When LaIrGa3 [Fmm2, orthorhombic] is calculated with SCAN, the calculated E_gap is 0.0 eV.